Simulation summary

formula, symmetry, case, theory, result
ZnNiW6, Pm-3, in the unit cell of Ta6NiZn, PBEsol, mean nearest-neighbor separation 2.612 Å; average W-site bond length (14 nearest neighbors) 2.951 Å
TiGeO4, P-421m, -, HSE06, calculated E_gap 3.1 eV